DFT results

## double perovskite Sr₂CoReO₆
DFT (r2SCAN) results
total magnetic moment per atom: 0.0 Bohr magnetons per atom

## ordered Rb₀.₂K₀.₈Cl (space group Pmmn, #59)
r²SCAN+rVV10 results
mean atomic volume: 34 A^3/atom